Computed values

* Ni2RhSi3 (space group P4/mmm): DFT-PBEsol reflectance at 589 nm 52.91 %, refractive index at 589 nm 2.298, extinction coefficient at 589 nm 2.940, refractive index at 193 nm 2.722, extinction coefficient at 193 nm 3.241
* Al3Pd4Zr(10-10) surface (space group R-3m), slab thickness = 3.8 Å: HSEsol (remark: doubtful: it includes the strain energy of another functional's geometry) surface energy 1.83 J/m²
* CuLuPbSe3 (space group Cmcm): DFT-HSE06 theoretical band gap 1.82 eV
* GeK2MgSe4, (100) film, ca. 12 Å thick, in the ordered crystal's own setting, outermost Se sites occupied by S: DFT-HSE06 electron affinity 3.02 eV